MoOCl4 adsorbed on α-cristobalite SiO2(101) with 4.9 Si-H per nm² (1.63 nm² cell) was studied in r²SCAN+rVV10, where its Δμ per cell on adsorption (positive for positive end outward) equals -0.18 e Å, its ΔZPE for adsorption equals 0.01 eV and its harmonic entropy change of adsorption, ΔS_ads(250 °C, 1 bar) equals -169 J/(mol K). Within HSE06-D3(BJ)//r²SCAN+rVV10, the etch step (*GeH)(*Si)2SiF + HF(g) + H2O(g) → (*GeH)(*Si)SiF2 + *SiH + H2O(g) (HF breaking the Si-Si back bond, with H2O as the proton's relay) on Si0.5Ge0.5(100)-2×1 with one H saturating the dangling bond of each dimer atom (initial d(Si–F) = 1.62 Å, d(Si–Si) = 2.35 and 2.36 Å, d(Si–Ge) = 2.46 Å at the reacting Si, 2.36 Å bond cleaved, 1.22 nm² supercell) (remark: its k-points omit Γ, so the gap may be too wide; one random arrangement of the alloy) is found to have a calculated thin-slab energy gap before the reaction step, taking surface states into account of 2.00 eV, a slab HOMO energy vs. vacuum before the reaction step of -5.46 eV, a LUMO level of the slab before the etch step (E_vac = 0) of -3.45 eV, a calculated band gap of the thin slab at the transition state, including surface states of 1.90 eV, a calculated band gap E_g of the thin slab after reaction (surface states included, any gas-phase product removed) of 2.16 eV and a position of the slab's highest occupied electronic level after the step and loss of any gaseous product (vacuum level set to zero) of -5.61 eV. Within ωB97X-D3(BJ), gaseous ClOF (name: fluorooxochlorine) is found to have a Hirshfeld charge of the chlorine atom of 0.40 e, a Hirshfeld charge of the oxygen atom of -0.26 e and a Hirshfeld charge of the fluorine atom of -0.14 e. Within transition-state theory on r²SCAN+rVV10, the reaction Ru(chd)(CO)3 → Ru(chd)(CO)3* (between the inhibitors; Ru(chd)(CO)3 = tricarbonyl(1,3-cyclohexadiene)ruthenium) at a full inhibitor layer of butanal (bound by butanal → C4H7O* + ½ H2; 3.8 per nm²), less one molecule per cell, on clean Ru(0001) (1.57 nm² slab cell, gas phase at 10 Pa) (remark: not checked against measurements; from a constrained structure, not a true saddle; the inhibitors move aside, over an unknown barrier; the top may be a constrained point on the way into the layer; with estimated vibrations) is found to have a log₁₀ of the net reaction rate per surface site (s⁻¹) at 150 °C, side reactions ignored of -0.7, a log₁₀ of the net reaction rate per surface site (s⁻¹) at 250 °C, side reactions ignored of -1.3 and a log₁₀ of the net reaction rate per surface site (s⁻¹) at 350 °C, side reactions ignored of -1.6. gaseous Zn(OEt) (name: ethoxozinc) was studied in ωB97X-D3(BJ), where its zinc–oxygen distance equals 1.824 Å. gaseous Pb(OH)4 (name: tetrahydroxolead) was studied in binary-encounter-Bethe (BEB) theory on Hartree-Fock orbitals with an ωB97M-V threshold (remark: not checked against measurements; too low, as an outer core shell is left out), where its σ_max (total electron-impact ionization) equals 9.85 Å² and its incident electron energy at maximum ionization cross section equals 92 eV. Randomly placed O atoms on N sites in TaN [Fm-3m] (5.8 per 100 lattice sites, or 12% of the N sites) was studied in DFT-PBEsol (remark: the perfect host distorts too; part may come from the host's own distortion; many defects may have changed form on relaxing; a cell changed shape, which a film might not allow; not fully relaxed), where its root-mean-square displacement of atoms from their ideal lattice positions equals 0.32 Å and its largest principal strain against the perfect crystal at equal volume (in any cell, uncertain by up to 2 points) equals 14.5 %. Within ωB97M-V/SMD//B3LYP-D4, aqueous-phase Si–Br cleavage through HF attack on a Si(SiH3)3–Br cluster representing silicon after halogen etching (1 further explicit water, etchant at 1 mol/L, associative path) (remark: this method missed its lab check) is found to have a relative Gibbs energy of the pre-reactive complex (25 °C, separated reactants as zero) of 31.2 kJ/mol, a relative Gibbs energy of TS1 (Si-F bond forming and H transfer, 25 °C, separated reactants taken as zero) of 35.0 kJ/mol, a Gibbs free energy of the intermediate (adduct) relative to the separated reactants at 25 °C of 30.9 kJ/mol and a ΔG(separated reactants → product complex) at 25 °C of 21.6 kJ/mol. Within r²SCAN+rVV10, a freestanding HfO2 thin film with (111) surfaces and 2 cation layers derived from the cubic P-43m structure (zero adsorbate coverage) (remark: not checked against measurements; the film left that phase as it relaxed, and what it became depends on the search) is found to have a surface excess energy per unit area relative to the parent crystal, averaged over both sides of 1.413 J/m², an excess energy over the monoclinic bulk crystal (space group P21/c) of 1131.3 meV per cation and an absolute value of the vacuum-level discontinuity across the film of 0.00 eV. Within ωB97M-V//ωB97X-D3(BJ), dissociative ionization of gas-phase IrClBr2 by electron impact to give IrClBr⁺ + Br + 2e⁻ (remark: not checked against measurements; a ground state's spin is unsure) is found to have a thermochemical onset at 0 K of 11.72 eV. Within r²SCAN+rVV10, one H2 molecule in glassy TiSi2O6 (static geometry at the minimum-energy site of one simulation cell, centre 3.01 Å from the closest atom of the guest-free glass, closest contact H···O = 2.72 Å) (remark: a learned potential made the glass) is found to have a highest harmonic normal-mode frequency of the gas species with the glass network fixed of 4330 1/cm, a 2nd highest guest harmonic frequency in the frozen-host approximation of 330 1/cm, a 3rd highest harmonic frequency from the guest-only partial Hessian of 250 1/cm, a 4th highest harmonic eigenfrequency of the guest with the glass immobilised of 180 1/cm and a 5th highest harmonic eigenfrequency of the guest with the glass immobilised of 170 1/cm. Within ωB97M-V//ωB97X-D3(BJ), the gas-phase reaction MoOF4 + Si(OH)(CH3)(OSiH3)2 → Mo(OSi(CH3)(OSiH3)2)(OH)F4 (second reactant: a molecular model of a silanol beside a methyl; surface modeled: a low-k organosilicate) (remark: not checked against measurements) is found to have a singlet TS enthalpy relative to isolated reactants (T = 298 K) of 82.5 kJ/mol.